| formula | functional | work of separation [J/m²] | work of adhesion (at most twice the metal's surface energy) [J/m²] | contact angle [degrees] | spacing [Å] |
|---|---|---|---|---|---|
| dimolybdenum nitride (001) with a copper(001) overlayer | r2SCAN+rVV10 | 3.00 | 3.00 | 61 | 2.04 |